formula	case	theory	remark	E(relaxed slab) + E(departed species at rest) − E(initial slab) − E(free projectile) [eV]
Si(100)-(2×1), with one F on each dimer atom	one impact of a neutral 25 eV Ar atom, incident along the normal, aimed at a point 0.1 Å from the highest Si atom, on a line that passes 0.59 Å from F 1.5 Å above the top and 0.10 Å from Si at the top, slab at 0 K	r2SCAN+rVV10 on r2SCAN geometries	not checked against measurements; one trajectory, not a mean	3.09
fluorinated monoclinic HfO<sub>2</sub>(-111) at a coverage of 18.3 F nm⁻²	one impact of a neutral 25 eV Ar atom, incident along the normal, aimed at a point 0.1 Å from the highest Hf atom, on a line that passes 0.54 Å from F 1.8 Å above the top and 0.10 Å from Hf at the top, slab at 0 K	PBEsol on r2SCAN geometries	not checked against measurements; one trajectory, not a mean	1.24